neutral F atom interacting with a neutral Ba atom in vacuum, lowest electronic state found, classical scattering by the repulsive part of the potential, by centre-of-mass energy / scalar-relativistic MP2 (remark: not checked against measurements) / transport cross-section σ_tr at E = 100 eV 3.23 Å² / transport cross-section σ_tr at E = 300 eV 2.03 Å² / transport cross-section σ_tr at E = 1000 eV 1.01 Å² / transport cross-section σ_tr at E = 3000 eV 0.466 Å²
Ti(NH)I3* → TiNI3* + H* on N/Ti-terminated TiN(100) / RPBE//rev-vdW-DF2 / forward activation barrier from the adsorbed reactant 1.63 eV
aqueous reaction Si(NH2)3-NHSiF3 + HF + H3O⁺ (Si–N cleavage, silicon nitride cluster model), 3 further explicit waters, etchant at 1 mol/L, its parts already together, associative path / ωB97M-V/SMD//B3LYP-D4 (remark: this method missed its lab check; probably overstates the barrier, as another protonated group would leave first; ωB97M-V's Si-N barriers are far below those from measured etch rates) / gas-phase electronic contribution to the activation free energy at 25 °C 87.1 kJ mol⁻¹ / continuum solvation correction ΔΔG_solv to the free-energy barrier at 25 °C 15.5 kJ mol⁻¹ / vibrational zero-point term in the activation Gibbs energy at T = 25 °C -14.2 kJ mol⁻¹ / thermal enthalpy term in the activation free energy at 25 °C -3.7 kJ mol⁻¹ / entropic contribution (−TΔS‡) to the Gibbs free energy of activation at 25 °C 7.8 kJ mol⁻¹
a-Si3N4 with 4.3 NH2/nm² and 4.3 NH/nm², reaction [C6H5S]* + MoO2Cl2 → Cl* + [C6H5S]MoO2Cl at a full inhibitor layer of benzenethiol (bound by PhSH + NH2* → C6H5S* + NH3; 3.4 per nm²), 1.16 nm² cell, gas at 10 Pa / transition-state theory on optB88-vdW//r²SCAN+rVV10 (remark: not checked against measurements; its edge-sharing tetrahedra may be unusually reactive; one patch of a glass that a learned potential made; the slab has a lower form; with estimated vibrations) / base-10 logarithm of the unimolecular rate constant from the adsorbed state in s⁻¹ at 400 °C 0.5
pre-reactive complex of the abstraction WCl6 + SiCl3 → WCl5 + SiCl4 in the gas phase, doublet / PW6B95-D3(BJ)//ωB97X-D3(BJ) (remark: not checked against measurements; strong spin-orbit coupling is left out) / enthalpy minus the summed enthalpies of the isolated reactants, all at 298 K -15.2 kJ mol⁻¹
CH3CH(CH3)NCCH2(ads) on CoSi2(111) with Si termination / optB88-vdW//rev-vdW-DF2 (remark: the same calculation in rev-vdW-DF2 missed its lab check) / surface binding energy of the adsorbate, E_b (negative if bound) -2.40 eV / formation energy taking CH4(g), NH3(g) and H2(g) as reference states 3.68 eV
neutral Cr atom interacting with a neutral Mo atom in vacuum, lowest electronic state found, relative to the separate atoms / scalar-relativistic Hartree-Fock (remark: not checked against measurements) / interaction potential at an internuclear distance of 0.6 Å 946.5 eV / interaction potential at an internuclear distance of 0.7 Å 532.5 eV / interaction potential at an internuclear distance of 0.8 Å 296.9 eV / interaction potential at an internuclear distance of 0.9 Å 171.2 eV / interaction potential at an internuclear distance of 1 Å 102.1 eV / interaction potential at an internuclear distance of 1.1 Å 62.61 eV
anatase (TiO2), Sn_{Ti}, in the growth that favours it most, with chemical potentials relative to the elements of 0 eV for Sn and -4.39 eV for Ti / r²SCAN with HSE06 band edges (remark: not checked against measurements) / E_form at the VBM (q = +2) -0.26 eV / E_form at the VBM (q = 0) 0.57 eV / formation energy ΔE_f with the Fermi level at the center of the bandgap 0.57 eV
one Pb atom on free-standing monolayer h-BN with a four-atom hole (one N and its three neighbours) / HSE06+rVV10 on r²SCAN+rVV10 geometries (remark: not checked against measurements; leaving the opening costs more) / through-sheet diffusion barrier from where the atom lands 0.06 eV
rutile TiO2 with 1 Al for Ti and 1 interstitial H in 8 formula units, lowest arrangement found, (101) film clamped to the lattice of MoO2, space group P1, the ideal rutile cell's axes / LDA (remark: not checked against measurements; for one orientation of the dopants; undoped rutile TiO2 comes out much too soft; includes local shifts around the defects) / average polar displacement of Ti along a 0.001 Å / mean Ti polar displacement ⟨u_b⟩ 0.106 Å / mean polar displacement Δ_Ti along c 0.052 Å
sapphire (Al2O3), Ru_{i}, net spin 1 μB at charge +1 and 2 μB at charge 0 / DD-r²SCAN (remark: the spin is unsure) / mass-weighted atomic displacement between the relaxed +1 and 0 charge states 1.60 amu^½ Å / maximum ionic displacement between the +1 and 0 charge states 0.14 Å
gas-phase dissociative ionization e⁻ + GaHMeCl → GaHMe + Cl⁺ + 2 e⁻ / r²SCAN-D4//ωB97X-D3(BJ) (remark: not checked against measurements) / thermochemical reaction threshold ΔE(0 K) 17.65 eV
reaction MoO2(acac)2* → MoO(acac)2* + O* on Mo(321), acac: acetylacetonate / harmonic transition-state theory on rev-vdW-DF2 (remark: this method missed its lab check on barriers; the barrier may be far too high, as the path may not begin at the reactant's lowest pose) / log10 k_fwd (s⁻¹) at 200 °C -2.9 / log10 k_fwd (s⁻¹) at 300 °C -0.1 / log10 k_fwd (s⁻¹) at 400 °C 1.8 / log10 of the backward rate constant in site⁻¹ s⁻¹ at 300 °C and unit coverages -15.1 / log10 γ at 300 °C, γ = reaction probability per gas-surface collision 0.0
the fourth transition state in the aqueous cleavage of the Ge-O bond of Ge(OH)F2-OGe(OH)3 (a cluster model of GeO2) by HF2⁻, 3 further explicit waters, etchant at 1 mol/L, associative path; at this point: Ge-O breaks / B3LYP-D4/C-PCM / Ge–O(leaving group) distance 3.138 Å / magnitude of the imaginary wavenumber 41 cm⁻¹
O vacancy in low-density a-InGaZnO4 (density 5.53 g/cm³), 168-atom sample no. 3, Fermi level at the conduction band minimum, against ½O2 / r2SCAN (remark: a learned potential made the glass; not checked against measurements) / formation energy of the most favorable site in the +2 charge state 2.18 eV / formation energy of the most favorable site in the 0 charge state 2.90 eV
TaC in Fm-3m, chlorine diffusing interstitially, at rest Cl takes a site of C and pushes that atom out, under 1 bar each of HCl and H2, as if the solution stayed dilute and no compound formed / PBEsol + harmonic transition-state theory on rescaled r²SCAN geometries and vibrations (remark: not checked against measurements; the small cell strains the interstitial, raising its energy; the small cell strains the saddle, raising its energy; a lower path may have been missed) / log₁₀ of the permeability Φ (atoms m⁻¹ s⁻¹) at 100 °C -151.0 / log₁₀ of the permeability Φ (atoms m⁻¹ s⁻¹) at 400 °C -76.1 / log₁₀ of the permeability Φ (atoms m⁻¹ s⁻¹) at 800 °C -41.3